Calculated properties

[DFT (LDA)] OsSi₂ (osmium disilicide) in #123: volume = 14.5 Å³ per atom